Computed values

When Al10Ru2Gd in Cmcm, No. 63 is calculated with r²SCAN (remark: metallic, and in good metals electrons carry most of the heat), the bulk over shear modulus is 1.58, the longitudinal sound speed is 6.75 km/s, the transverse sound speed is 3.96 km/s, the mean sound speed is 4.39 km/s, the Debye temperature is 517 K and the minimum lattice thermal conductivity is 1.3 W/(m K).

When Sn2Be2As3P in C2, No. 5 is calculated with r²SCAN, the bulk over shear modulus is 1.45, the longitudinal sound speed is 5.25 km/s, the transverse sound speed is 3.15 km/s, the mean sound speed is 3.48 km/s, the Debye temperature is 372 K and the minimum lattice thermal conductivity is 0.83 W/(m K).